PBEsol predicts that tetragonal NbP [I41md, No. 109] (NbAs prototype, fully relaxed shear in the (001)[110] slip system) has a true shear stress τ at γ = 21% of 17.1 GPa and a true shear stress τ at γ = 24.5% of 16.5 GPa.

PBEsol gives cubic BP [F-43m, No. 216] (under (111)[1-10] shear, all other stress components relaxed) a true shear stress τ at γ = 1.4% of 2.06 GPa, a true shear stress τ at γ = 3.5% of 5.13 GPa, a true shear stress τ at γ = 7% of 10.1 GPa, a true shear stress τ at γ = 10.5% of 14.7 GPa, a true shear stress τ at γ = 14% of 18.3 GPa and a true shear stress τ at γ = 17.5% of 21.2 GPa.

RPBE predicts that tetragonal Mo5Si3 [I4/mcm, No. 140] (W5Si3 prototype, fully relaxed shear in the (110)[1-11] slip system) has a true shear stress τ at γ = 1.4% of 1.73 GPa, a true shear stress τ at γ = 3.5% of 4.26 GPa, a true shear stress τ at γ = 7% of 8.22 GPa, a true shear stress τ at γ = 10.5% of 11.6 GPa, a true shear stress τ at γ = 14% of 14.1 GPa and a true shear stress τ at γ = 17.5% of 15.8 GPa.

PBEsol predicts that cubic RhSi [P213, No. 198] (B20 structure, (001)[110] slip system sheared, remaining stresses relaxed) has a true shear stress τ at γ = 1.4% of 1.43 GPa, a true shear stress τ at γ = 3.5% of 3.57 GPa, a true shear stress τ at γ = 7% of 6.97 GPa, a true shear stress τ at γ = 10.5% of 10.1 GPa, a true shear stress τ at γ = 14% of 12.7 GPa and a true shear stress τ at γ = 17.5% of 14.7 GPa.

RPBE predicts that tetragonal W5Si3 [I4/mcm, No. 140] (W5Si3 prototype, fully relaxed shear in the (010)[001] slip system) has a true shear stress τ at γ = 21% of 15.9 GPa, a true shear stress τ at γ = 22.8% of 15.9 GPa, a true shear stress τ at γ = 24.5% of 15.9 GPa, a true shear stress τ at γ = 28% of 15.6 GPa and a true shear stress τ at γ = 31.5% of 15.4 GPa.

r2SCAN predicts that tetragonal TaAl3 [I4/mmm, No. 139] (D0₂₂ type, (001)[010] shear under 2 GPa hydrostatic tension held fixed, remaining stresses relaxed, stress and strain referred to the hydrostatically stretched state) (remark: past the first instability in r2SCAN) has a true shear stress τ at γ = 21% of 17.1 GPa, a true shear stress τ at γ = 24.5% of 18.1 GPa, a true shear stress τ at γ = 28% of 18.6 GPa, a true shear stress τ at γ = 29.7% of 18.6 GPa, a true shear stress τ at γ = 31.5% of 18.6 GPa and a true shear stress τ at γ = 33.2% of 18.3 GPa.

PBEsol gives MgF2 [P42/mnm] (rutile-type structure, in shear on (110) along [001], other stresses relaxed) a true shear stress τ at γ = 1.4% of 0.73 GPa, a true shear stress τ at γ = 3.5% of 1.83 GPa, a true shear stress τ at γ = 7% of 3.63 GPa, a true shear stress τ at γ = 10.5% of 5.37 GPa, a true shear stress τ at γ = 14% of 6.96 GPa and a true shear stress τ at γ = 17.5% of 8.33 GPa.

r2SCAN gives hexagonal Co [P63/mmc, No. 194] (under (11-20)[0001] shear, all other stress components relaxed) (remark: past the first instability in PBEsol) a true shear stress τ at γ = 11.4% of 6.80 GPa, a true shear stress τ at γ = 12.2% of 6.51 GPa and a true shear stress τ at γ = 14% of 5.63 GPa.